{"formula": "MoCl5* → MoCl4* + Cl* on Mo(110) precovered with 6.2 O/nm²", "case": "supercell area of 1.12 nm²", "xc": "harmonic transition-state theory on RPBE//rev-vdW-DF2", "remark": "the saddle has no imaginary mode on a rigid slab; the layer rearranges into a higher form than its reference, and a lower one may exist; may be too fast, as any rise to the separated fragments isn't counted", "common logarithm of the reaction probability per surface collision from the gas phase at 300 °C, layer blocking not included": 0.0}